DFT results

Within r2SCAN, hexagonal GaSn2Zr6 in P-62m is found to have an ε″ (interband, 0.5 eV) of 41, an ε″ (interband, 0.75 eV) of 24, an ε″ (interband, 1 eV) of 19, an ε″ (interband, 1.25 eV) of 29, an ε″ (interband, 1.5 eV) of 35 and an ε″ (interband, 2 eV) of 16.